Computed values

BeCuGaSe₃ [Cm]
functional: GGA-PBEsol
remark: without LO-TO splitting
highest-frequency Γ mode without LO–TO splitting: 516 1/cm

In₂Sn₂BiSb [P4̄m2]
functional: DFT-LDA
remark: doubtful: the cells may differ in a second way, such as a distortion that only some of them made, so their differences needn't come from the stated change
frequency of the highest optical mode at Γ in the computed cell: 113.7 1/cm

Ba₉Te₂Se [C2/m]
functional: GGA-PBEsol
density ρ: 4.095 g/cm^3
nearest-neighbor distance averaged over all atoms: 3.587 Å
lattice parameter a: 7.884 Å
cell length b: 13.65 Å
unit cell dimension c: 12.12 Å
lattice angle β of the conventional cell: 102.5 degrees

CaTiPd₂ [P4/mmm]
functional: HSE
DOS within ~0.2 eV of E_F: 0.550 states/eV per atom

Zr₅Ru₃ [P4/mmm]
functional: GGA-PBEsol
atomic volume: 18.0 A^3/atom

InGaBP₃ [P3m1]
functional: HSE
calculated direct gap E_g,dir: 0.906 eV

BaCu2Si [P63/mmc]
functional: r²SCAN
phonon-limited in-plane resistivity ρ_ab at 300 K: 17.89 micro-ohm cm
phonon-limited electrical resistivity ρ_c at 300 K: 60.11 micro-ohm cm
total EPC strength λ: 0.409
electron mean free path (EMFP) at 300 K: 9.227 nm

CaAl₂As₂ [R3̄m]
functional: rSCAN
atomic volume: 23.3 A^3/atom

Na₃CdF₆ [R3]
functional: GGA-PBEsol
elastic stiffness coefficient c44: 17.64 GPa
Hill-averaged Poisson ratio: 0.336
longitudinal acoustic velocity (polycrystalline average): 4.205 km/s
transverse wave speed c_T in a polycrystalline solid: 2.091 km/s
Debye temperature (elastic): 288.2 K

Y₂Ag₂Se₃S [Cm], at 4 GPa
functional: GGA-PBEsol
ε_s: 14.9

In₃AlPAs₃ [R3m]
functional: PET-OMAD-S (machine-learned potential)
wavenumber of the lowest-lying optical phonon at the Brillouin zone centre (negative if imaginary): 35.97 1/cm

NaCdP [F-43m]
functional: MACE-MPA-0 (machine-learned potential)
ΔE_f: -0.31 eV/atom

Ca₂AgZn [P4/mmm]
functional: MS0
DOS within ~0.2 eV of E_F: 0.737 states/eV per atom

Ga₇AlAs₇Sb [R3m]
functional: r2SCAN+D3(BJ)
atomic volume: 23.2 A^3/atom

CdZn₃S₃Se [R3m]
functional: PET-OMat-S+D3(BJ) (machine-learned potential)
elastic stiffness coefficient c44: 22.88 GPa
Hill-averaged Poisson ratio: 0.326
longitudinal acoustic velocity (polycrystalline average): 4.712 km/s
transverse wave speed c_T in a polycrystalline solid: 2.393 km/s
Debye temperature (elastic): 286.9 K

Pt₃CuAl₂ [P4/mmm], on the lattice of Rh3CuAl2
functional: vdW-DF3-opt1
DOS within ~0.2 eV of E_F: 0.373 states/eV per atom